DFT results

| crystal | symmetry | theory | hole mass (in the ab plane) [m_e] |
|---|---|---|---|
| Cs2TlHCl6 | I4mm | r2SCAN+rVV10 | 1.9 |